Simulation summary

4H-SiC [#186], defect pair of a silicon antisite on the carbon site and a titanium-for-silicon substitution, 4H polytype, charge -1, spin 1/2, on the quasi-cubic site of C and the quasi-cubic site of Si, about Cs symmetry, nucleus: Si with 4 C at 1.83 to 1.95 Å and 1 Ti at 2.64 Å, 2.64 Å from the atom with the most spin, mean of 2 alike / HSE06 hybrid DFT (remark: rough, as it's sensitive to the k-mesh; the isotropic part lacks core polarization) / smallest-magnitude principal value of the ²⁹Si hyperfine tensor: -8.47 MHz / ²⁹Si principal hyperfine coupling constant (intermediate in magnitude): -9.21 MHz / ²⁹Si A-tensor eigenvalue of greatest magnitude: -11.1 MHz